Within hybrid DFT (HSE06), the magnesium interstitial in HfO2 (Pca21) (at the lowest point of the migration energy curve) (remark: not checked against measurements) is found to have a relaxation volume (charge +2, Fermi level at the valence band top) of 16.3 Å³ and a relaxation volume (charge +2, Fermi level at the conduction band bottom) of 19.1 Å³.
A substitutional cobalt atom in diamond cubic Si (most favourable atomic arrangement for each defect charge) was studied in hybrid DFT (HSE06), where its relaxation volume (charge -1, Fermi level at the valence band top) equals -1.9 Å³, its relaxation volume (charge -1, Fermi level at the conduction band bottom) equals 0.9 Å³, its slope of the formation energy with tensile biaxial strain in the (001) plane (charge -1, Fermi level at the valence band top, minimum over orientations) equals -72 meV/%, its slope of the formation energy with tensile biaxial strain in the (001) plane (charge -1, Fermi level at the valence band top, maximum over orientations) equals 58 meV/%, its slope of the formation energy with tensile strain under uniaxial stress along [110] (charge -1, Fermi level at the valence band top, minimum over orientations) equals -33 meV/% and its slope of the formation energy with tensile strain under uniaxial stress along [110] (charge -1, Fermi level at the valence band top, maximum over orientations) equals 27 meV/%.
Within hybrid DFT (HSE06), tellurium incorporated on the silicon sublattice paired with a silicon vacancy in 4H-SiC (at the lowest point of the migration energy curve) (remark: not checked against measurements) is found to have a relaxation volume (charge -2, Fermi level at the valence band top) of 5.1 Å³ and a relaxation volume (charge -2, Fermi level at the conduction band bottom) of 4.4 Å³.
A vacancy of Ga next to interstitial H in wurtzite GaN (P63mc) (in its lowest form at each charge) was studied in DD-r²SCAN (remark: not checked against measurements), where its relaxation volume (charge -2, Fermi level at the valence band top) equals 2.3 Å³, its relaxation volume (charge -2, Fermi level at the conduction band bottom) equals -9.8 Å³, its slope of the formation energy with tensile biaxial strain in the (001) plane (charge -2, Fermi level at the valence band top) equals 12 meV/%, its slope of the formation energy with tensile strain under uniaxial stress along [100] (charge -2, Fermi level at the valence band top, minimum over orientations) equals -8 meV/% and its slope of the formation energy with tensile strain under uniaxial stress along [100] (charge -2, Fermi level at the valence band top, maximum over orientations) equals 10 meV/%.